With TM, we obtain for a neutral Ti interstitial in ZrTiSb2 in P21 (32-atom cell) a density of states within about 0.4 eV of the Fermi energy of 0.628 states/eV per atom.

With r²SCAN+rVV10, we obtain for Ga replacing Al (next to 6 Al and 6 Ta) in titanium tantalum aluminum carbide (TiTa5Al2C4) in P3m1, trigonal (1 in 8) a density of states within about 0.4 eV of the Fermi energy of 0.269 states/eV per atom.

Calculations on Y replacing Hf (site 3 of 3) in hafnium titanium carbide (Hf5TiC6) in P4/mmm, tetragonal (1 in 20) with DFT (PBEsol) yield a density of states within about 0.4 eV of the Fermi energy of 0.160 states/eV per atom.

With hybrid DFT (HSE06), we obtain for Fe replacing Co in intermetallic Ti2CoIn in P-1, triclinic (1 in 6) (remark: doubtful: the average over energy may be far from the value at the Fermi level itself, and can even change the other way) a density of states within about 0.4 eV of the Fermi energy of 0.526 states/eV per atom.